Computed values

Rh4Ni in I4/mmm / r2SCAN+rVV10 / density of states within about 0.2 eV of the Fermi level 1.363 states/eV per atom
TiRu3Al2 in P4/mmm, #123, (110) surface, 8.5 Å film / r2SCAN+D3(BJ) / density of states within about 0.2 eV of the Fermi level 0.661 states/eV per atom
GeSiCSn in Pmm2, #25, (010) surface, 9.4 Å film / r2SCAN+D3(BJ) / density of states within about 0.2 eV of the Fermi level 0.308 states/eV per atom
GdCoSi3 in I4mm, #107, (100) surface, 8.1 Å film / HSE / density of states within about 0.2 eV of the Fermi level 0.218 states/eV per atom / spin polarisation near the Fermi level -13.67 % / largest spin moment on one atom 7.086 μB
TaRh2Ni in I4/mmm, #139, (100) surface, 7.7 Å film / LDA (VWN) / density of states within about 0.2 eV of the Fermi level 0.893 states/eV per atom
MnFe2PtNi2 in P4mm, #99 / r²SCAN (remark: not the ground state) / density of states within about 0.2 eV of the Fermi level 0.619 states/eV per atom / spin polarisation near the Fermi level -51.65 % / largest spin moment on one atom 3.711 μB
L10 CoNi in P4/mmm, (110) surface, 3.4 Å film / rMGGAC / density of states within about 0.2 eV of the Fermi level 1.084 states/eV per atom / spin polarisation near the Fermi level -78.37 % / largest spin moment on one atom 2.096 μB
Sc3S2 in R-3c, #167, (0001) surface, 11.7 Å film / r2SCAN+D3(BJ) / density of states within about 0.2 eV of the Fermi level 0.901 states/eV per atom
CoNbGe2 in P4/nmm, #129, (100) surface, 9.2 Å film / DFT-LDA / density of states within about 0.2 eV of the Fermi level 0.646 states/eV per atom
Sc4C2F in R-3m, #166, (11-20) surface, 6.6 Å film / GGA-PBEsol / density of states within about 0.2 eV of the Fermi level 0.670 states/eV per atom
L12-ordered Fe3Pt, (311) surface, 6.6 Å film / HSE / density of states within about 0.2 eV of the Fermi level 0.287 states/eV per atom / spin polarisation near the Fermi level -20.47 % / largest spin moment on one atom 3.404 μB
InNiGe in F-43m, #216, (110) surface, 6.3 Å film / r²SCAN / density of states within about 0.2 eV of the Fermi level 0.492 states/eV per atom
AgAuPdSn in P3m1 / HSE / density of states within about 0.2 eV of the Fermi level 0.288 states/eV per atom / mean Fermi velocity 8.006 10⁵ m/s
VFePt2 in Pmmn, #59, (100) surface, 8.6 Å film / r²SCAN (remark: doubtful) / density of states within about 0.2 eV of the Fermi level 0.616 states/eV per atom / spin polarisation near the Fermi level -40.52 % / largest spin moment on one atom 3.289 μB
Hf2CoNi6, (001) film, about 12 Å thick (on the ordered crystal's own axes), with Pt for the outermost Ni / WC / density of states within about 0.2 eV of the Fermi level 0.991 states/eV per atom / spin polarisation near the Fermi level -22.07 % / largest spin moment on one atom 0.849 μB
BaCuBiAs in P4/nmm, #129, (100) surface, 4.4 Å film / GGA-PBEsol (remark: doubtful) / density of states within about 0.2 eV of the Fermi level 0.406 states/eV per atom
ScTaGa in P4/nmm, #129, (100) surface, 9.7 Å film / rev-vdW-DF2 / density of states within about 0.2 eV of the Fermi level 0.930 states/eV per atom
δ-platinum dibismuthide, (110) surface, 8.6 Å film / HSE (remark: doubtful) / density of states within about 0.2 eV of the Fermi level 0.355 states/eV per atom
Pt3AuZn2 in P4/mmm, #123, (110) surface, 4.0 Å film / HSE / density of states within about 0.2 eV of the Fermi level 0.308 states/eV per atom
Au3Zn in P-6m2, #187, (11-20) surface, 7.3 Å film / HSE / density of states within about 0.2 eV of the Fermi level 0.259 states/eV per atom
SrWGaO5 in C2/c, #15, (110) surface, 10.3 Å film / r²SCAN / density of states within about 0.2 eV of the Fermi level 0.266 states/eV per atom
NiAl6 in R-3, #148 / r2SCAN+rVV10 / density of states within about 0.2 eV of the Fermi level 0.362 states/eV per atom
CoCu2 in P2/m / GGA-PBEsol / density of states within about 0.2 eV of the Fermi level 0.818 states/eV per atom / spin polarisation near the Fermi level -59.87 % / largest spin moment on one atom 1.613 μB
Zr4NbC4 in I4/m, #87, (001) surface, 7.0 Å film / r2SCAN+SOC / density of states within about 0.2 eV of the Fermi level 0.378 states/eV per atom
PtIn5 in I4/mcm, #140, (100) surface, 10.5 Å film / HISS / density of states within about 0.2 eV of the Fermi level 0.366 states/eV per atom
CaLaS2, (110)-oriented slab, about 12 Å thick ({100} on the underlying cubic axes), with Pb for the outermost Ca / GGA-PBEsol / density of states within about 0.2 eV of the Fermi level 0.461 states/eV per atom
AuSn2Bi in R-3m, #166, (11-20) surface, 4.2 Å film / rMS-RPBEl (remark: doubtful) / density of states within about 0.2 eV of the Fermi level 0.436 states/eV per atom
Ca3AuIn3Ge2 in P-62m, #189, (10-10) surface, 6.3 Å film / HSE / density of states within about 0.2 eV of the Fermi level 0.589 states/eV per atom
Mg4Pt2Ga3 in C2/m, (100) surface, 13.6 Å film / r²SCAN / density of states within about 0.2 eV of the Fermi level 0.250 states/eV per atom
CaIr2GaSi in P4/nmm, #129 / SCAN+rVV10 / density of states within about 0.2 eV of the Fermi level 0.302 states/eV per atom
Ta5Rh4Pd in P4/mmm, #123, (101) surface, 11.2 Å film / HSE03 / density of states within about 0.2 eV of the Fermi level 0.679 states/eV per atom
CaPtGa in P-6m2, (11-20) surface, 10.7 Å film / r2SCAN+SOC / density of states within about 0.2 eV of the Fermi level 0.531 states/eV per atom